First-principles data

## FeAu4(301) slab in #87
DFT (r2SCAN) results
surface energy: 1.13 J/m2

## CuRh2Se4 in Fd-3m, (311) surface
r2SCAN+rVV10 results
surface energy: 0.98 J/m2

## ScTcSn4 in I4/mcm, (110) surface
DFT (r2SCAN) results
surface energy: 1.02 J/m2

## CsPd4Sb12(211) slab in #204
DFT (r2SCAN) results
surface energy: 0.50 J/m2

## double perovskite Ca2AlTaO6(10-1) slab
DFT (r2SCAN) results
surface energy: 1.57 J/m2

## TaI4(323) slab in #12
r2SCAN+rVV10 results
surface energy: 0.24 J/m2

## Hf2VIr3(01-15) slab in #166
DFT (r2SCAN) results
surface energy: 2.59 J/m2

## Dy(10-10) slab in #194
r2SCAN+rVV10 results
surface energy: 1.26 J/m2

## ordered Hf1.5Zr0.5N(201) slab in #6
DFT (r2SCAN) results
surface energy: 2.02 J/m2

## ScZr4N5 in I4/m, (310) surface
DFT (r2SCAN) results
surface energy: 1.58 J/m2

## Pb4GeTeS4 in R3m, (10-17) surface
r2SCAN+rVV10 results
surface energy: 0.38 J/m2

## Dy6IrSe5 in C2/m, (131) surface
DFT (r2SCAN) results
surface energy: 0.77 J/m2

## BiAlSeCl4(101) slab in #82
r2SCAN+rVV10 results
surface energy: 0.19 J/m2

## ZrPdSb(013) slab in #62
DFT (PBEsol) results
surface energy: 1.38 J/m2

## Ti2NbZn(112) slab in #139
r2SCAN+rVV10 results
surface energy: 2.26 J/m2

## Rh7Ir2 in P-3m1, (01-13) surface
r2SCAN+rVV10 results
surface energy: 2.75 J/m2

## Li4BiFeTe2O12 in P1, (011) surface
DFT (r2SCAN) results
remark: may be polar
surface energy: 0.99 J/m2

## Sr2Ga2TaSbO10(10-2) slab in #2
DFT (r2SCAN) results
surface energy: 1.27 J/m2

## LaAu3In4(111) slab in #123
r2SCAN+rVV10 results
surface energy: 1.00 J/m2

## ScO(101) slab in #59
DFT (r2SCAN) results
surface energy: 0.94 J/m2

## Zr3TaFe8(11-23) slab in #160
DFT (r2SCAN) results
surface energy: 2.59 J/m2

## Cs3AuGe4(100) slab in #59
DFT (r2SCAN) results
surface energy: 0.30 J/m2

## ordered Cd0.8Zn0.2Te(211) slab in #82
DFT (r2SCAN) results
surface energy: 0.39 J/m2

## Ti3Mo3B4 in Amm2, (011) surface
DFT (r2SCAN) results
surface energy: 3.58 J/m2